Calculated properties

Q: What does DFT (r2SCAN) give for Ga4Al3PAs6 in R3m, #160 (+1.5% axial strain in the [0001] direction)?
A: The lowest zone-centre optic mode frequency (negative when imaginary) is 38.78 cm^-1.

Task: estimate the PET-OMAD-S (machine-learned potential) result for LiIrTe2 in P-3m1, #164.
Answer: lowest zone-centre optic mode frequency (negative when imaginary) 146.0 cm^-1

Task: estimate the DFT-LDA result for NiAs-type baria in P6_3/mmc, #194.
Answer: lowest zone-centre optic mode frequency (negative when imaginary) 89.65 cm^-1

Q: What does r2SCAN+rVV10 give for SnPt2SSe5 in P3m1, #156?
A: The lowest zone-centre optic mode frequency (negative when imaginary) is 21.36 cm^-1.